{"compound": "(001)-oriented monoclinic P21/c Hf0.5Zr0.5O2 between two N-ended TiN(111) electrodes, short-circuited", "system": "8 cation planes thick, ordered alloy, clamped to the polar phase's lattice, twofold axis a along the polar phase's long axis, rock-salt TiN strained to fit the film, abrupt single-domain model", "method": "PBEsol on r2SCAN+rVV10 geometries", "remark": "not checked against measurements; an electrode reconstructed; an electrode reconstructed in the reference capacitor", "excess energy over the otherwise identical capacitor with a polar film [meV per formula unit]": -19, "interface-and-field contribution to the energy relative to the polar capacitor [J/m2]": 0.29}
{"compound": "ZrO2(001) thin-film capacitor (monoclinic P21/c phase, Rh(110) electrodes, short-circuited)", "system": "8-cation-layer film on the polar-phase lattice, 2-fold axis a parallel to the polar phase's long axis, fcc Rh coherently strained to the film, sharp interfaces, monodomain", "method": "r2SCAN+rVV10", "remark": "not checked against measurements", "excess energy over the otherwise identical capacitor with a polar film [meV per formula unit]": -32, "interface-and-field contribution to the energy relative to the polar capacitor [J/m2]": -0.02}
{"compound": "short-circuited Ir(110)/ZrO2(100)/Ir(110) capacitor with a tetragonal (P42/nmc) film", "system": "thickness 8 cation planes, lattice fixed to that of the polar phase, pseudocubic notation, in-plane fourfold axis along the long axis of the polar phase, fcc Ir electrodes matched to the film, abrupt single-domain", "method": "RPBE on r2SCAN+rVV10 geometries", "remark": "not checked against measurements", "excess energy over the otherwise identical capacitor with a polar film [meV per formula unit]": 19, "interface-and-field contribution to the energy relative to the polar capacitor [J/m2]": -0.22}